Simulation summary

| Crystal | Symmetry | Case | Theory | Remark | Result |
|---|---|---|---|---|---|
| O vacancy near the amorphous HfO2/amorphous In2O3 interface | - | mixed Hf/In coordination (3 Hf, 1 In), 1.0 Å inside a-HfO2 from interface 1 | HSE06 | one site in one model; one charge is only metastable; not converged with the cell's size; this method missed its lab check; includes rebonding | vertical transition level relative to the a-In2O3 valence band maximum, q = 0 → +1 1.12 eV; ionic relaxation energy in charge state +1 after a vertical transition from charge state 0 1.77 eV; ΔQ = (Σ m_i ΔR_i²)^½ between charge states +1 and 0 17.9 amu^½ Å |
| amorphous oxide with a metal composition of In:Ga:Zn = 3:1:1 | - | O atom (bonded to 4 In; 3.93 Å from the defect) at an O vacancy with one H 2.8 Å away (charge -1; as H on metal; the missing O was bonded to 3 In; the metals nearest to the vacant site are In at 1.6 Å, In at 1.8 Å, In at 2.3 Å, In at 3.2 Å and Ga at 3.6 Å) | HSE06 on r2SCAN geometries | such values missed their lab check; a learned potential made the glass; it may ionize in a larger cell; metals trap two of the electrons, and in HSE06 such forms are almost never as stable as charge +1 | nuclear quadrupole coupling constant C_Q of ¹⁷O 2.71 MHz |
| the aqueous cleavage of the Si-N bond of Si(NHSiH3)2(OH)-NHSiH3 (a cluster model of silicon nitride) by water (helped by acetic acid) | - | 3 further explicit waters, etchant at 1 mol/L, associative path | ωB97M-V/SMD//B3LYP-D4 | this method missed its lab check; ωB97M-V's Si-N barriers are far below those from measured etch rates | contribution of the gas-phase electronic energy to Δ‡G at T = 25 °C 22.3 kJ/mol; continuum solvation term of the activation Gibbs energy ΔG‡ at 25 °C -36.3 kJ/mol; ZPE contribution to ΔG‡ at 25 °C 14.0 kJ/mol; ΔH_therm contribution to ΔG‡(25 °C) -2.9 kJ/mol; −TΔS contribution to ΔG‡ at 25 °C 62.9 kJ/mol |
| amorphous In-Ga-Zn oxide (In:Ga:Zn = 2:3:1) | - | O atom (neighbours Ga at 1.87 Å (which has 6 O), In at 2.08 Å (6 O), In at 2.12 Å (5 O); 3.84 Å from the defect) at an O vacancy (charge +2; the missing O was bonded to 2 In and 2 Zn; nearest metals In at 1.8 Å, Zn at 2.0 Å, Zn at 2.3 Å, In at 3.0 Å and Ga at 3.3 Å), 1 eV broadening, energy scale calibrated to ZnO's measured peak | r2SCAN with a full core hole | not checked against measurements; a learned potential made the glass | O K-edge XANES peak height (absolute cross section, peak 1 of 3) 0.85 Mb; maximum cross-section σ_max of O K-edge absorption peak 2 of 3 1.00 Mb; oxygen K-edge X-ray absorption cross section at peak 3 of 3 0.38 Mb |
| rutile MgF2 | - | Ru interstitial | r2SCAN | - | Bader charge on Ru for defect charge state q = -2 -1.31 e |
| added Au atom in a-SiO2 | - | q = 0, average of the lowest-energy sites of the cells | PBEsol on r2SCAN geometries | not checked against measurements; a learned potential made the glass | solution energy relative to bulk Au 3.53 eV; incorporation energy relative to an isolated Au atom -0.20 eV |
| gaseous CuCp(NMe3) | - | name: (cyclopentadienyl)(trimethylamine)copper | binary-encounter-Bethe (BEB) theory on G0W0 levels//ωB97X-D3(BJ) | not checked against measurements | total cross section for ionization by electron impact at 50 eV 26.1 Å²; total cross section for ionization by electron impact at 70 eV 28.1 Å²; total cross section for ionization by electron impact at 100 eV 27.9 Å²; total cross section for ionization by electron impact at 200 eV 23.2 Å²; total cross section for ionization by electron impact at 500 eV 14.4 Å²; total cross section for ionization by electron impact at 1000 eV 8.96 Å² |
| alpha-quartz SiO2 | - | Si vacancy adjacent to Si-site Zr, spin magnetic moments of 1 and 0 μB in charge states +1 and 0, respectively | r2SCAN | such values missed their lab check | effective phonon energy ħΩ in charge state +1, along the +1/0 configuration coordinate 21 meV; energy released on relaxing charge state 0 from the equilibrium geometry of charge state +1 to its own 1.71 eV; Huang–Rhys factor in charge state 0, starting from the geometry of charge state +1 47; effective phonon energy ħΩ in charge state 0, along the +1/0 configuration coordinate 31 meV; PL FWHM (0 K, electron capture, initial charge +1) 0.65 eV |
| C on Si at the coincident-site interface of tetragonal MoSi2 (110) and bcc Ta (110) | - | areal solute density 1/1.06 nm⁻², commensurate 3:7 surface cells, θ = 24.7°, ε(Ta) = 1.4%, -3.1% | r2SCAN | this method missed its lab check; an idealized interface, with no sites tried inside the Ta; the conductor would break within itself first | change in ideal work of separation per segregant atom, Rice-Wang thermodynamic model, segregant on the MoSi2 fracture surface (negative if embrittling) 0.40 eV; change in work of separation per unit area, solute on the MoSi2 fracture surface 0.06 J/m2 |
| gaseous GeH2(vinyl) | - | name: dihydrido(vinyl)germanium | binary-encounter-Bethe (BEB) theory on G0W0 levels//ωB97X-D3(BJ) | not checked against measurements | electron collisional ionisation rate coefficient in a Maxwellian plasma with kT_e = 2 eV 5e-16 m³/s; electron collisional ionisation rate coefficient in a Maxwellian plasma with kT_e = 3 eV 3.2e-15 m³/s; electron collisional ionisation rate coefficient in a Maxwellian plasma with kT_e = 5 eV 1.8e-14 m³/s; electron collisional ionisation rate coefficient in a Maxwellian plasma with kT_e = 10 eV 8e-14 m³/s |
| rhombohedral perovskite LaAlO3 | - | H interstitial adjacent to La-site Sr, lowest-energy configuration for each charge state | DD-r2SCAN | rough, as the host's stress is far from linear; depends on the cell's size; not checked against measurements | P_min (q = 0), lowest principal value of the elastic dipole tensor P_ij (P > 0 for expansion) -5.3 eV; intermediate eigenvalue of the elastic dipole tensor in charge state 0 (positive for lattice expansion) 2.4 eV; largest eigenvalue of the defect force-dipole tensor at charge 0 (positive when the defect expands the lattice) 14.9 eV |
| zinc-blende ZnS | F-43m, #216 | zinc–sulfur divacancy, lowest-energy configuration for each charge state | r2SCAN | not checked against measurements | relaxation volume of the defect with charge 0 3.5 Å^3; slope of the defect formation energy versus biaxial strain in the (001) plane (tensile positive) for charge state 0 -14 meV/%; strain derivative of the defect formation energy for uniaxial stress along [110] (tensile strain positive), charge state 0, minimum over defect orientations -15 meV/%; highest slope of formation energy vs. tensile strain among defect orientations, uniaxial stress along [110], charge 0 1 meV/% |
| Si–Ge bond cleavage in Si(OH)3-GeH3 (SiGe cluster model) by HF2⁻ and NH4⁺ in aqueous solution | - | associative mechanism, 3 additional explicit waters, preformed etchant complex at 1 mol/L | r2SCAN-D4/SMD//B3LYP-D4 | this method missed its lab check | complexation free energy at 25 °C (reactant complex minus separated reactants) 3.7 kJ/mol; relative Gibbs energy of TS1 (Si-F formation, 25 °C, separated reactants taken as zero) 40.0 kJ/mol; ΔG of the first intermediate (adduct) vs. separated reactants at 25 °C 27.1 kJ/mol; relative free energy of TS2 at 25 °C (Si-Ge cleavage, separated reactants taken as zero) 35.1 kJ/mol; Gibbs free energy of the second intermediate (bond cleaved, new group on the central atom) relative to the separated reactants at 25 °C 6.8 kJ/mol; Gibbs free energy of TS3 (2 H transfers) relative to the separated reactants at 25 °C 9.7 kJ/mol |
| HfSiO4 | I41/amd | F on O's site next to P on Si's site, charge 0, atom: P with 3 O at 1.57 to 1.59 Å and 1 Si at 2.33 Å, part of the defect | r2SCAN | - | net Bader charge on P in the ground state 2.29 e |
| the reaction Ru(dmpd)2* → Ru(dmpd)* + dmpd* on Ru(0001) precovered with 0.6 dmpd per nm² | - | 1.59 nm² cell, dmpd: 2,4-dimethylpentadienyl | harmonic transition-state theory on r2SCAN+rVV10//rev-vdW-DF2 | the same calculation in rev-vdW-DF2 missed its lab check on clean surfaces' barriers; the path may rise further; any barrier to entering the layer is left out; only an estimate, as no saddle converged; may be too fast, as any rise to the separated fragments isn't counted | log10 of the reactive uptake coefficient at 300 °C, excluding site blocking by the layer 0.0 |
| surface step BH2OC(CF3)(CHC(CF3)(O))* → BHOC(CF3)(CHC(CF3)(O))* + H* on the Rh(211) surface | - | - | harmonic transition-state theory on optB88-vdW//rev-vdW-DF2 | the same calculation in rev-vdW-DF2 missed its lab check on barriers; a lower, chelated state may have been missed | log10 of the forward rate constant in s⁻¹ at 200 °C 11.0; log10 of the forward rate constant in s⁻¹ at 300 °C 11.5; log10 of the forward rate constant in s⁻¹ at 400 °C 11.8 |
| InAs (F-43m) with Sc on 3.12% of the In sites (5.6×10²⁰ cm⁻³) | - | periodic array of neutral dopants, at the undoped r2SCAN+rVV10 lattice, no spin-orbit coupling | HSE06 on r2SCAN geometries | not checked against measurements | no. of free carriers per dopant (host conduction or valence band) 0.00; calculated host E_g without dopants 0.381 eV; calculated eigenvalue gap between occupied and empty bands of the doped system on the k-mesh used 0.548 eV |
| one Sc atom on free-standing monolayer 1H-WSe2 with O in place of one Se of the upper face | - | - | RPBE on r2SCAN+rVV10 geometries | not checked against measurements | E_a for penetration of the sheet from above, from the landing site 3.13 eV; activation energy for passing through the sheet from below, starting from the landing site 1.83 eV |
| m-Hf0.5Zr0.5O2 (001) slab in vacuum (P21/c, 6 cation layers) | - | Hf and Zr alternating by plane, 2×1 in-plane cell, bare surfaces, substitutional Ba on Hf (1) and O vacancies (1) per 53 Å² cell, dopants in the middle of the film | LDA on r2SCAN+rVV10 geometries | not checked against measurements | Ba incorporation energy per Ba (rock-salt BaO in, monoclinic HfO2 out) 1.228 eV per Ba |
| ZrSi2 (zirconium silicide) | Cmcm, #63 | additional atom of chlorine, in a Si site, the original Si pushed off it | RPBE | not checked against measurements; a lower pair with a displaced host atom isn't counted; a host atom left its site as it relaxed | formation energy relative to the most stable Cl site in the extreme Zr-rich limit, where a native defect has zero formation energy 3.37 eV; formation energy relative to the most stable Cl site in the extreme Si-rich limit, where a native defect has zero formation energy 1.90 eV; formation energy relative to the most stable Cl site, at the midpoint of the chemical potential range 2.64 eV |
| β-Si3N4 | P63/m | C on Si's site next to Ge on Si's site, charge -1, spin 1/2, about C1 symmetry, nucleus: N with 1 C at 1.44 Å and 2 Si at 1.75 to 1.76 Å, 1.44 Å from the atom with the most spin | HSE06 | - | principal component of A(¹⁴N) with the smallest absolute value 2.19 MHz; intermediate-magnitude principal value of the ¹⁴N hyperfine tensor -6.32 MHz; A(¹⁴N) principal value (largest in magnitude) -6.65 MHz; core contribution to A_iso(¹⁴N) -1.70 MHz |
| interstitial H in non-crystalline Ga-Zn oxide of metal ratio Ga:Zn = 1:5 | - | 150-atom supercell, sample 2, E_F at the CBM, referenced to ½H2 | r2SCAN | a learned potential made the glass; not checked against measurements | E_form (q = +1, most stable site) -1.44 eV |
| zinc-blende InP | F-43m, #216 | In-site Si adjacent to P on the In site, defect charge of +1 | r2SCAN | such values missed their lab check, which had only other elements; one k-point can split like atoms by about 0.3 eV | initial-state chemical shift of the phosphorus 2p binding energy for one atom 4.3 Å from the centre of the defect, referenced to the perfect lattice 0.72 eV; initial-state chemical shift of the phosphorus 2p binding energy for one atom 4.4 Å from the centre of the defect, referenced to the perfect lattice 0.46 eV; initial-state chemical shift of the indium 3d binding energy for one atom 4.6 Å from the centre of the defect, referenced to the perfect lattice 0.38 eV; In 3d ΔBE (initial state, defective minus perfect crystal, 2-atom average at 5.4 Å from the defect center) 0.35 eV; In 3d ΔBE (initial state, defective minus perfect crystal, 2-atom average at 5.5 Å from the defect center) 0.26 eV |
| gaseous ZrCp(NMe2)2 | - | name: (cyclopentadienyl)bis(dimethylamido)zirconium | binary-encounter-Bethe (BEB) theory on G0W0 levels//ωB97X-D3(BJ) | not checked against measurements | maximum total electron ionization cross section σ_max 36.3 Å²; incident electron energy at maximum ionization cross section 70 eV |